Simulation summary

Compound & Space group & Case & Method & Remark & Result \\
\hline
wurtzite GaN & P63mc & Be on Ga's site next to Fe on Ga's site, charge -1, spin 5/2, about C1 symmetry, nucleus: Ga with 4 N at 1.95 Å, 3.17 Å from the atom with the most spin & DD-PBE0 on HSE06 geometries & the isotropic part lacks core polarization & isotropic hyperfine parameter a(⁶⁹Ga) 7.11 MHz; ⁶⁹Ga anisotropic hyperfine parameter b (A∥ = a + 2b) 1.00 MHz \\
VSi$_{2}$ (vanadium disilicide) & No. 180 & He at a vacancy trap on the V sublattice, He next to 10 Si and 4 V & DFT-r2SCAN & rough, from a coarse k-mesh & defect relaxation volume 1.4 Å3 \\
the aqueous half-reaction [Ni(NH3)6]³⁺ + e⁻ ⇌ [Ni(NH3)6]²⁺ & - & - & ωB97M-V/SMD//B3LYP-D4 with no outer waters and a literature proton hydration energy & this method missed its lab check; the method's mean absolute error on like measurements is 0.49 V & standard-state reduction potential referenced to SHE 1.91 V \\
reaction tmm* → CH2CCH2* + CH2* on Al-terminated NiAl(100) & - & tmm: trimethylenemethane & harmonic transition-state theory on RPBE//rev-vdW-DF2 & - & log10 k$_{f}$(200 °C) in s⁻¹ -8.2; log10 k$_{f}$(300 °C) in s⁻¹ -4.4; log10 k$_{f}$(400 °C) in s⁻¹ -1.7; log10 of the reverse rate coefficient in s⁻¹ per surface site at 300 °C, for unit coverages of the reacting species -3.9 \\
CH$_{2}$OH(ads) → CHOH(ads) + H(ads) on HfSi(210) (Si termination, b < c < a setting) & - & - & RPBE//rev-vdW-DF2 & not checked against measurements & Δ$_{r}$E for separately adsorbed species 0.21 eV \\
(101)-oriented alpha-cristobalite SiO$_{2}$ with 4.9 Q3 Si-OH surface sites per nm² & - & band of the Si-O stretch of OH bonded to Si (mixed with the bend of OH bonded to Si; motion of the slab's own bonds; 5 modes per cell) at the reacting site before the step Hf-O-H* + AlMe3 → Hf-O-AlMe2* + CH4 (earlier: HfCl4 binds at O-H and loses Cl as HCl, then H2O replaces the grafted group's Cl with OH, releasing HCl (three times)), 1.6 nm² cell & DFT-PBEsol & not checked against measurements; rough, from few k-points & IR intensity per cell summed over both in-plane directions 450 km/mol \\
amorphous gallium-zinc oxide (2:1 Ga:Zn) & - & O atom (bonded to 3 Ga; 3.75 Å from the defect) at interstitial H (charge +1; as a hydroxyl; nearest metals Zn at 2.3 Å, Ga at 2.4 Å, Zn at 2.8 Å, Ga at 3.0 Å and Ga at 3.1 Å) & HSE06 on r²SCAN geometries & such values missed their lab check; a learned potential made the glass & nuclear quadrupole coupling constant C_Q of ¹⁷O 5.90 MHz \\
MoN (molybdenum mononitride) & No. 62 & vacancy-mediated palladium diffusion, on Mo's site, paired with a vacancy of Mo, axes b < c < a & PBEsol on r²SCAN geometries & not checked against measurements; the perfect host can distort, which makes this less sure; a structure wasn't relaxed in its final electronic state & vacancy–solute binding energy, positive for attraction 0.24 eV \\